DFT results

CaLaRh4In2 [P-6m2], La_{In}⁰, 32-atom host supercell by HSE => average DOS within approximately ±0.4 eV of the Fermi level 0.416 states/eV per atom
Au2CuZn4 [R-3m], Cu_{Zn}⁰ (13-fold site), 28-atom host supercell by r²SCAN+SOC (remark: doubtful) => average DOS within approximately ±0.4 eV of the Fermi level 0.235 states/eV per atom
Sn3SbBi3 [P-1], neutral Bi interstitial, 28-atom cell by BEEF-vdW => average DOS within approximately ±0.4 eV of the Fermi level 0.530 states/eV per atom
NiPd2Tl [P4/mmm] by SOGGA => average DOS within approximately ±0.4 eV of the Fermi level 1.065 states/eV per atom, near-EF spin polarization -31.18 %, maximum spin magnetic moment on a single atom 0.420 μ_B